First-principles data

formula & space group & method & result \\
\hline
CuPrSrSe$_{3}$ & Pnma & r2SCAN+rVV10 & calculated density 5.71 g/cm3; signed distance to the hull of all other phases (positive above) -10 meV per atom \\
MoMg$_{2}$O$_{5}$ & C2/m & r2SCAN & calculated density 3.33 g/cm3; signed distance to the hull of all other phases (positive above) 61 meV per atom; cohesive energy per atom 5.46 eV/atom \\
VBaKO$_{4}$ & Pnma & HSE06 & calculated E$_{g}$ (direct) 5.65 eV \\
Zr4ZnGa10Al & P4mm & r2SCAN+rVV10 & G 80 GPa; Young modulus 193 GPa \\